DFT results

PBE0-D3(BJ) predicts that gaseous GaMe3(NMe3) has a R(Ga-C), central atom-ligand of 1.986 Å, a R(Ga-N), central atom-ligand of 2.201 Å, an IAO atomic charge at the Ga center of 0.81 e and a Bader partial charge on the Ga centre of 1.37 e.

ωB97X-D3(BJ) predicts that gaseous GaMe(NMe2)2 (name: bis(dimethylamido)(methyl)gallium) has a distance from central Ga to ligand C of 1.960 Å, a distance from central Ga to ligand N of 1.830 Å, a C-Ga-N bond angle (min.) of 119 deg, a largest C–Ga–N bond angle of 122 deg and a θ_N-Ga-N of 119 deg.

ωB97X-D3(BJ) predicts that gaseous Ga(CH2Ph)Cl2⁻ (doublet, anion of: (benzyl)dichlorogallium) has a distance from central Ga to ligand C of 2.041 Å, a distance from central Ga to ligand Cl of 2.281 Å, a C-Ga-Cl bond angle (min.) of 104 deg, a largest C–Ga–Cl bond angle of 105 deg and a θ_Cl-Ga-Cl of 106 deg.

ωB97X-D3(BJ) gives gaseous Ga(CH2SiMe3)Cl2 (name: dichloro(trimethylsilylmethyl)gallium) a distance from central Ga to ligand C of 1.926 Å, a distance from central Ga to ligand Cl of 2.136 Å, a C-Ga-Cl bond angle (min.) of 123 deg, a largest C–Ga–Cl bond angle of 124 deg and a θ_Cl-Ga-Cl of 113 deg.

ωB97X-D3(BJ) gives gaseous Ga(vinyl)3 (name: trivinylgallium) a distance from central Ga to ligand C of 1.952 Å and a θ_C-Ga-C of 120 deg.

ωB97X-D3(BJ) predicts that gaseous GaMe2Et (name: ethyldimethylgallium) has a distance from central Ga to ligand C of 1.976 Å, a smallest C–Ga–C bond angle of 119 deg and a largest carbon–gallium–carbon bond angle of 121 deg.

ωB97X-D3(BJ) gives gaseous GaMe(OEt)⁻ (singlet, anion of: ethoxo(methyl)gallium) a distance from central Ga to ligand C of 2.076 Å, an internuclear separation R(Ga–O) of 1.922 Å and an angle subtended at Ga by C and O of 93 deg.

PBE0-D3(BJ) predicts that gaseous GaMe(OH)2 has a R(Ga-C), central atom-ligand of 1.934 Å, a shortest center-to-ligand Ga-O distance of 1.775 Å, a maximum Ga-O distance between the central atom and its ligands of 1.785 Å, an IAO atomic charge at the Ga center of 1.17 e and a Bader partial charge on the Ga centre of 1.65 e.